Formula & Space group & Case & Method & Remark & Result & experiment \\
\hline
tetragonal Sc$_{5}$Pt$_{4}$In intermetallic & P4/mmm, no. 123 & - & AM05 & doubtful: it includes the strain energy of another functional's geometry & ΔE$_{f}$ -1.02 eV/atom & - \\
orthorhombic Au$_{4}$AgIn intermetallic & Cmmm, no. 65 & - & r²SCAN & - & ΔE$_{f}$ -0.11 eV/atom & - \\
monoclinic Se$_{3}$TeTiZr & Cm, no. 8 & pressurized to 1.5 GPa & TM & - & electronic DOS in a window of about ±0.2 eV centered on the Fermi energy 0.215 states/eV per atom & - \\
orthorhombic lanthanum iron selenide LaFeSe$_{3}$ & Pnma, no. 62 & spin-polarized, FM & r²SCAN & - & electronic DOS in a window of about ±0.4 eV centered on the Fermi energy 0.416 states/eV per atom; degree of spin polarisation around E$_{F}$ -38.63 %; maximum atom-resolved spin moment 3.379 μB & - \\
monoclinic copper zinc fluoride CuZnF$_{5}$ & C2/m, no. 12 & - & SevenNet-0 (machine-learned potential) & - & G$_{H}$ 21.58 GPa; E$_{VRH}$ 56.13 GPa; Poisson's ratio ν$_{H}$ in the Hill approximation 0.300; polycrystalline longitudinal elastic wave velocity v$_{l}$ 4.239 km/s; aggregate shear-wave velocity V$_{S}$ 2.265 km/s; Debye temperature derived from elastic moduli 323.5 K & - \\
Ca3In4O9 & R32 & - & EV93 & - & CBM effective mass 0.35 mₑ & - \\
HfTi2CrC4 & C2/m & - & r²SCAN & - & calculated band gap 0.00 eV & - \\
orthorhombic yttrium tantalum oxide Y$_{3}$TaO$_{7}$ & Cmcm, no. 63 & - & HSE12s & - & calculated band gap 5.35 eV & - \\
CrO2Cl2 & P21 & at 1.5 GPa & MACE-MPA-0+D3(BJ) (machine-learned potential) & - & mean atomic volume 19.5 Å3/atom & - \\
SbAl2NAs2 & Imm2 & - & HSEsol & - & calculated band gap 0.00 eV & - \\
cubic AlC$_{4}$CuN$_{4}$ & P$\bar{4}$3m, no. 215 & - & LAK & - & calculated min. direct gap 3.176 eV & - \\
orthorhombic titanium cobalt rhodium silicide TiCoRhSi & Cmmm, no. 65 & biaxially strained by +1% in the (001) plane & GGA-PBEsol & - & calculated band gap 0.00 eV & - \\
calcite-type gallium borate & R$\bar{3}$c, no. 167 & lattice fixed to that of IrBO$_{3}$ & r²SCAN & - & onset energy of strong light absorption (abs. coeff. 10/μm) 6.007 eV; reflectance at 589 nm 9.343 %; index of refraction at 589 nm 1.880; imaginary part of the refractive index at 589 nm 0.000; index of refraction at 193 nm 2.423; imaginary part of the refractive index at 193 nm 0.379 & - \\
orthorhombic cesium rubidium selenide Cs$_{3}$RbSe$_{2}$ & Ibam, no. 72 & - & HSE & - & mean atomic volume 48.7 Å3/atom & - \\
triclinic C$_{6}$H$_{11}$NSe$_{5}$ & P1, no. 1 & pressurized to 6 GPa & rVV10 & - & calculated min. direct gap 1.060 eV & - \\
rhombohedral HI$_{2}$Sc & R3m, no. 160 & +4.5% shear, axes [1$\bar{1}$00] and [0001] & optB88-vdW & doubtful & CBM effective mass 1.11 mₑ & - \\
ZrRuCoAl & F-43m & - & r²SCAN & - & ΔE$_{f}$ -0.64 eV/atom & - \\
Ag4SrCS & P-6m2 & - & GGA-PBEsol & - & electronic DOS in a window of about ±0.2 eV centered on the Fermi energy 0.246 states/eV per atom & - \\
orthorhombic cesium calcium bismuth oxide CsCa$_{2}$BiO$_{5}$ & Immm, no. 71 & - & GGA-PBEsol & - & lowest zone-centre optic mode frequency (negative when imaginary) 74.21 cm-1; average high-frequency dielectric constant 4.389; long-wavelength index of refraction (isotropic average) 2.095 & - \\
tetragonal In$_{2}$Cu$_{2}$Sn$_{3}$ intermetallic & I4/mmm, no. 139 & - & MS1 & doubtful: it includes the strain energy of another functional's geometry & ΔE$_{f}$ 0.10 eV/atom & - \\
V7Cu & I4/mmm & - & PET-OMat-S (machine-learned potential) & - & mean atomic volume 13.3 Å3/atom & - \\
hexagonal niobium carbide & P6$_{3}$/mmc, no. 194 & - & r²SCAN & - & electronic DOS in a window of about ±0.4 eV centered on the Fermi energy 0.374 states/eV per atom; G$_{H}$ 162.3 GPa; E$_{VRH}$ 414.6 GPa; E − E$_{rocksalt}$ 18.54 meV atom⁻¹; Poisson's ratio ν$_{H}$ in the Hill approximation 0.277; polycrystalline longitudinal elastic wave velocity v$_{l}$ 8.242 km/s & NbC (B1, Fm-3m): shear modulus 188 GPa (300 K); NbC (Fm-3m): Young's modulus 580 GPa, Poisson's ratio 0.227 \\
Nb2Re2S7Te & Pm & +1% uniaxial strain along [010] & rVV10 & - & m$_{h}$* (harmonic average over directions) 1.032 mₑ; energy relative to the unstrained structure 1.032 meV atom⁻¹; longitudinal stress in uniaxial tension (+) or compression (−) 1.639 GPa & - \\
cubic perovskite potassium nickel trifluoride & - & biaxially strained by +0.75% in the (001) plane & GGA-PBEsol & - & maximum atom-resolved spin moment 1.505 μB; energy relative to the unstrained structure 0.508 meV atom⁻¹; average in-plane normal stress (+ tensile, − compressive) 1.357 GPa & unstrained KNiF3 (perovskite, Pm-3m): ordered moment 2.2 μB (for Ni) \\